DFT (r2SCAN) run on CoSn2, (100) surface slab, about 13 Å thick, with Zr for the outermost Sn finished: work function Φ = 3.03 eV
DFT (LDA) run on MgNbRuAl [F-43m, no. 216], neutral antisite Mg on the Ru sublattice, 32-atom cell, from the pure elements (remark: doubtful: it includes the strain energy of another functional's geometry) finished: formation energy = 4.07 eV
hybrid DFT (HSE06) run on Y8PSe4S3 [R-3m], neutral Se vacancy (site 2 of 2), 32-atom cell finished: density of states N(E) averaged over approximately EF ± 0.4 eV = 0.322 states/eV per atom
DFT (PBEsol) run on SrScP [P4/nmm, no. 129], (100) surface, 10.4 Å film finished: work function Φ = 3.16 eV
r2SCAN+rVV10 run on TaWSe3Te [P3m1], Sb substituting for Ta (next to 3 Se and 3 Te), 1 in 8 (remark: doubtful: the cells may differ in a second way, such as a distortion that only some of them made, so their differences needn't come from the stated change) finished: density of states N(E) averaged over approximately EF ± 0.4 eV = 0.314 states/eV per atom
BLYP run on TaOsSb, (110) surface slab, about 13 Å thick (on the ordered crystal's own axes) finished: work function Φ = 3.75 eV
DFT (r2SCAN) run on AcFI2, Br dopant on an I site in a sheet, 1 in 18 finished: E_vac − E_CBM = 3.06 eV
TM run on Na2TlNbO4 [I-42m], neutral Ne interstitial, 32-atom cell finished: median photon energy of the optical transitions = 6.867 eV
DFT (r2SCAN) run on Hf3Fe2In3 [P31m, no. 157], Sn dopant on an In site, 1 in 9 finished: unit-cell parameter a = 7.251 Å, cell parameter along the c axis = 3.235 Å, average distance from the dopant site to its 12 nearest neighbors = 3.038 Å, relative change in volume per atom = 0.004 %
PBEsol+DMFT run on Ir2MnTe6 [C2/m, no. 12], (010) surface, 5.9 Å film finished: theoretical electronic band gap = 0.00 eV
DFT (r2SCAN) run on FeCo4Al3 [P4/mmm] finished: theoretical electronic band gap = 0.00 eV
hybrid DFT (HSE06) run on Cs4BaSrCd2As4 [I-42m] finished: cell volume per atom = 37.3 Å³/atom
MACE-MPA-0 (machine-learned potential) run on TaIr3Al2 [P4/mmm, no. 123], Ni dopant on an Al site, 1 in 8 finished: substitution energy = 2.31 eV
SCAN+rVV10 run on MgHf2Zr [P4mm, no. 99], (110) surface, 4.4 Å film (remark: doubtful: it includes the strain energy of another functional's geometry) finished: surface energy = 1.64 J m-2
DFT (PBEsol) run on Co2B [I4/mcm, no. 140], Ta dopant on a Co site, 1 in 16 finished: substitution energy = -0.22 eV
MS-PBEl run on LaCuO3 [Imma] finished: density of states N(E) averaged over approximately EF ± 0.4 eV = 0.243 states/eV per atom
PBEsol+SOC run on YCoRuGe2 [I-4m2, no. 119], (100) surface, 4.0 Å film finished: density of states N(E) averaged over approximately EF ± 0.2 eV = 0.899 states/eV per atom, largest magnitude of the atomic orbital moment μL = 0.059 μ_B
DFT (PBEsol) run on beta-Ga2Se3, Ni dopant on a Ga site (site 2 of 2), 1 in 12 (remark: doubtful: the moment doesn't fit the electron count, so bands are partly filled on this k-mesh) finished: theoretical largest gap near EF = 0.636 eV, theoretical electronic gap between occupied and empty levels = 0.000 eV [experimental value: undoped Ga2Se3 (β, Cc): band gap = 1.98 eV (300 K, electrical)]
DFT (r2SCAN) run on Ba2InO3Cl [P4/nmm, no. 129] finished: cell volume per atom = 19.3 Å³/atom
TPSSh run on LaY3N4 [Pm-3m, no. 221] finished: theoretical electronic band gap = 0.37 eV
rev-vdW-DF2 run on MgAcGeBr [C2/m, no. 12] finished: unit-cell parameter a = 7.890 Å, b lattice parameter = 4.557 Å, cell parameter along the c axis = 13.85 Å, crystallographic density Dx = 5.486 g/cm3, mean nearest-neighbor separation = 2.974 Å, average nearest-neighbor distance around Br (CN = 3) = 3.210 Å
DFT (LDA) run on Sn3Ge6Si [Cm, no. 8], Sb dopant on a Sn site (site 1 of 3), 1 in 9 (remark: doubtful: it includes the strain energy of another functional's geometry) finished: substitution energy = 0.71 eV
PET-OMAD-S (machine-learned potential) run on CaZn2Sn2 [I4/mmm, no. 139] (remark: without LO-TO splitting) finished: highest optical phonon frequency at Γ = 248 1/cm
mBEEF run on IrN2 [P21/c], Te substituting for Ir, 1 in 16 (remark: doubtful: it includes the strain energy of another functional's geometry) finished: substitution energy = 3.20 eV